Computed values

r2SCAN+rVV10 predicts that Ni_5/TiO2(110) (rutile, clean surface) (lowest heaped or upright form) (remark: depends on the slab's thickness) has a shortest Ni-Ni distance within the cluster of 2.28 Å, a shortest distance to a surface O atom of 1.96 Å, a net Bader charge on the cluster of 1.50 e, a net Hirshfeld spin moment on the cluster of 1.4 μB and an adhesion energy against the free cluster frozen in this shape (positive if bound) of 6.49 eV.